- Sb2Te2SeS [P-1]: DFT-LDA E$_f$ -0.11 eV/atom
- BaS$_2$Se$_2$Y$_2$ [Cccm]: AM05 (remark: doubtful: it includes the strain energy of another functional's geometry) E$_f$ -1.80 eV/atom